First-principles data

4-atom gold cluster supported on hydroxylated α-Al2O3(0001) bearing 15.3 bridging OH per square nanometre, putative global minimum, unreacted with the surface by r2SCAN+rVV10 (remark: this method missed its lab check) -> E_b/n relative to isolated adatoms (positive = attractive) 1.31 eV, formation energy per metal atom (reference: bulk metal) 1.49 eV, cluster binding energy per atom with respect to atoms in vacuum (> 0 if bound) 2.33 eV, binding energy relative to separate adsorbed clusters of 2 and 2 atoms (positive if bound) 0.95 eV
2-atom Sb cluster on CH3-terminated Si(111), with one CH3 per top-layer Si atom, putative global minimum, unreacted with the surface by HSE06+D3(BJ)//r2SCAN+rVV10 (remark: the same calculation in r2SCAN+rVV10 missed its lab check) -> E_b/n relative to isolated adatoms (positive = attractive) 1.36 eV, E_(N−1) + E_1 − E_N (adsorbed clusters and isolated adatom) 2.72 eV, cluster binding energy per atom with respect to atoms in vacuum (> 0 if bound) 1.57 eV
3-atom Ag cluster on the TiN(111) surface terminated with a monolayer of F substituting for the next N layer, putative global minimum, unreacted with the surface by r2SCAN+rVV10 (remark: this method missed its lab check; an idealized termination) -> E_b/n relative to isolated adatoms (positive = attractive) 1.02 eV, E_(N−1) + E_1 − E_N (adsorbed clusters and isolated adatom) 1.35 eV, formation energy per metal atom (reference: bulk metal) 1.94 eV, cluster binding energy per atom with respect to atoms in vacuum (> 0 if bound) 1.24 eV
a 5-atom Rh cluster on bare AlN(10-10), lowest form found, unreacted with the surface by r2SCAN+rVV10 (remark: this method missed its lab check; a larger cell may hold a lower, longer shape) -> E_b/n relative to isolated adatoms (positive = attractive) 0.92 eV, E_(N−1) + E_1 − E_N (adsorbed clusters and isolated adatom) 1.74 eV, formation energy per metal atom (reference: bulk metal) 1.51 eV, cluster binding energy per atom with respect to atoms in vacuum (> 0 if bound) 4.28 eV, binding energy relative to separate adsorbed clusters of 3 and 2 atoms (positive if bound) 1.65 eV
a 5-atom Cu cluster on Cu(100), lowest form found, unreacted with the surface by RPBE (remark: the same calculation in r2SCAN+rVV10 missed its lab check; a larger cell may hold a lower, longer shape) -> E_b/n relative to isolated adatoms (positive = attractive) 0.27 eV, E_(N−1) + E_1 − E_N (adsorbed clusters and isolated adatom) 0.30 eV, formation energy per metal atom (reference: bulk metal) 0.28 eV, cluster binding energy per atom with respect to atoms in vacuum (> 0 if bound) 2.76 eV, binding energy relative to separate adsorbed clusters of 3 and 2 atoms (positive if bound) 0.41 eV
Ir_4 cluster on low-cristobalite SiO2(101) with 4.9 single silanol groups per square nanometre, putative global minimum, unreacted with the surface by PBEsol (remark: the same calculation in r2SCAN+rVV10 missed its lab check; may include a change of the surface itself; rests on an intact structure that is metastable against reacting with the surface) -> E_b/n relative to isolated adatoms (positive = attractive) 2.52 eV, E_(N−1) + E_1 − E_N (adsorbed clusters and isolated adatom) 4.14 eV
Ti_3 cluster on the clean distorted cubic TaN(100) surface, putative global minimum, unreacted with the surface by RPBE (remark: the same calculation in r2SCAN+rVV10 missed its lab check; rests on an intact structure that is metastable against reacting with the surface; a soft, vacancy-free slab, unlike the real crystal) -> E_b/n relative to isolated adatoms (positive = attractive) 0.71 eV, E_(N−1) + E_1 − E_N (adsorbed clusters and isolated adatom) 1.02 eV, formation energy per metal atom (reference: bulk metal) 0.92 eV, cluster binding energy per atom with respect to atoms in vacuum (> 0 if bound) 3.89 eV
graphene with an adsorbed Pt_2 cluster, putative global minimum, unreacted with the surface by r2SCAN+rVV10 (remark: this method missed its lab check) -> E_b/n relative to isolated adatoms (positive = attractive) 0.76 eV, E_(N−1) + E_1 − E_N (adsorbed clusters and isolated adatom) 1.52 eV, formation energy per metal atom (reference: bulk metal) 3.61 eV, cluster binding energy per atom with respect to atoms in vacuum (> 0 if bound) 2.50 eV